Computed values

r2SCAN meta-GGA predicts that orthorhombic molybdenum hemicarbide [Pbcn, #60] (ζ-Fe2N-type structure, axes a < c < b, in shear on (010) along [001], other stresses relaxed) has a strain normal to the shear plane at 1.4% shear strain of 0.0 %, a strain normal to the shear plane at 3.5% shear strain of 0.0 %, a strain normal to the shear plane at 7% shear strain of 0.1 %, a strain normal to the shear plane at 10.5% shear strain of 0.1 %, a strain normal to the shear plane at 14% shear strain of 0.1 % and a strain normal to the shear plane at 17.5% shear strain of 0.1 %.
r2SCAN meta-GGA gives cubic CuBe [Pm-3m, #221] (in shear on (110) along [1-11], other stresses relaxed) a strain normal to the shear plane at 17.5% shear strain of 2.2 % and a strain normal to the shear plane at 19.2% shear strain of 2.4 %.
r2SCAN meta-GGA predicts that tetragonal tantalum trialuminide [I4/mmm, #139] (D022 structure, in biaxial tension in (110), equal strains in the plane, free along its normal) has a strain along the plane normal under 12% biaxial strain of -2.5 %.
r2SCAN meta-GGA predicts that hexagonal moly disilicide [P6_222, #180] (C40 structure, in shear on (0001) along [-12-10], other stresses relaxed) (remark: treated as a metal, though r2SCAN gives it a small gap) has a strain normal to the shear plane at 1.4% shear strain of 0.0 %, a strain normal to the shear plane at 3.5% shear strain of 0.1 %, a strain normal to the shear plane at 7% shear strain of 0.3 %, a strain normal to the shear plane at 10.5% shear strain of 0.6 %, a strain normal to the shear plane at 14% shear strain of 1.1 % and a strain normal to the shear plane at 17.5% shear strain of 1.7 %.
r2SCAN meta-GGA predicts that tetragonal titanium trialuminide [I4/mmm, #139] (D022 structure, in shear on (001) along [110], other stresses relaxed) (remark: past the first instability in r2SCAN) has a strain normal to the shear plane at 21% shear strain of 3.4 %, a strain normal to the shear plane at 22.8% shear strain of 3.9 %, a strain normal to the shear plane at 24.5% shear strain of 4.5 % and a strain normal to the shear plane at 28% shear strain of 5.7 %.
r2SCAN meta-GGA predicts that cubic platinum dialuminide [Fm-3m, #225] (fluorite-type structure, in shear on (111) along [11-2], other stresses relaxed) has a strain normal to the shear plane at 1.4% shear strain of 0.0 %, a strain normal to the shear plane at 3.5% shear strain of -0.1 %, a strain normal to the shear plane at 7% shear strain of -0.5 %, a strain normal to the shear plane at 10.5% shear strain of -1.0 % and a strain normal to the shear plane at 14% shear strain of -2.1 %.
r2SCAN meta-GGA predicts that hexagonal tantalum disilicide [P6_222, #180] (C40 structure, in shear on (0001) along [-12-10], other stresses relaxed) has a strain normal to the shear plane at 1.4% shear strain of 0.0 %, a strain normal to the shear plane at 3.5% shear strain of 0.1 %, a strain normal to the shear plane at 7% shear strain of 0.3 %, a strain normal to the shear plane at 10.5% shear strain of 0.6 %, a strain normal to the shear plane at 14% shear strain of 1.1 % and a strain normal to the shear plane at 17.5% shear strain of 1.7 %.
r2SCAN meta-GGA gives hexagonal cadmium monosulfide [P6_3mc, #186] (wurtzite structure, in shear on (0001) along [1-100], other stresses relaxed) a strain normal to the shear plane at 1.4% shear strain of 0.0 %, a strain normal to the shear plane at 3.5% shear strain of 0.0 %, a strain normal to the shear plane at 7% shear strain of 0.0 %, a strain normal to the shear plane at 10.5% shear strain of 0.0 %, a strain normal to the shear plane at 14% shear strain of 0.0 % and a strain normal to the shear plane at 17.5% shear strain of -0.1 %.
r2SCAN meta-GGA predicts that an ordered alloy with tin at a site fraction x = 1/8 on the indium sublattice of indium monophosphide [F-43m, #216] (neutral In7SnP8 cell of symmetry F-43m, in shear on (111) along [11-2], other stresses relaxed) has a strain normal to the shear plane at 42% shear strain of -2.3 %, a strain normal to the shear plane at 45.5% shear strain of -2.9 %, a strain normal to the shear plane at 47.2% shear strain of -3.2 % and a strain normal to the shear plane at 49% shear strain of -3.6 %.